{"compound": "Zr5Ge3N", "space_group": "P6_3/mcm, no. 193", "system": "P on the N site, 1 in 4", "method": "SG4", "remark": "doubtful: it includes the strain energy of another functional's geometry", "substitution energy E_sub [eV]": 1.42}
{"compound": "(001) YLaGe3 surface", "space_group": "Cmcm, no. 63", "system": "8.0 Å film", "method": "HISS", "remark": "doubtful", "DOS near EF (about ±0.2 eV) [states/eV per atom]": 0.302}